First-principles data

When CuGa3Bi2Se2 (copper gallium bismuth selenide) [P-4m2] is calculated with PET-OMat-S (machine-learned potential), the energy of formation is -0.15 eV per atom.
We ran r2SCAN+D3(BJ) on CaClAt [P4/nmm] and found that its highest zone-centre vibration of the computed cell is 251.0 cm⁻¹.